Calculated properties

At the HISS level, interstitial C near the interface of SiO2 on the polar faces of 4H-SiC (4.5 Å into the amorphous SiO2 from interface 2, the C face, (000-1), of 4H-SiC against SiO2, bonded to 1 O + 1 Si at charge +2, bonded to 1 O + 2 Si at charge -2) (remark: one site in one model; one charge is only metastable; includes a wider rearrangement of the stack; its rebonding leaves an atom further out short of a bond; involves a charge that breaks a bond of the interface's own; not converged with the cell's size; the same calculation in HSE06 missed its lab check) shows a -1/-2 trap level above the valence band edge of 4H-SiC of 4.47 eV.